First-principles data

V6CN2 (P312) by r2SCAN -> formation energy from the elements -0.95 eV/atom
Al4N3P (Pm) by LDA (remark: doubtful: it includes the strain energy of another functional's geometry) -> formation energy from the elements -1.34 eV/atom
Sc-In-Cd-Al compound ScInCdAl (Pmmm) by PET-MAD-S 1.6 (machine-learned potential) -> formation energy from the elements -0.35 eV/atom
CoIrAg (I4mm) by TPSS (remark: doubtful: it includes the strain energy of another functional's geometry) -> formation energy from the elements 0.29 eV/atom
La2TiO5 (lanthanum titanium oxide) (Cmcm) by HSE06 (remark: doubtful: it includes the strain energy of another functional's geometry) -> formation energy from the elements -3.36 eV/atom
HfTiSi (hafnium titanium silicide) (P4/nmm) by LDA -> formation energy from the elements -0.79 eV/atom
In2PBi (I-42d) by HSE06 -> formation energy from the elements -0.16 eV/atom
Ca2BrF3 (Pn-3m) by HSE06 (remark: doubtful: it includes the strain energy of another functional's geometry) -> formation energy from the elements -3.23 eV/atom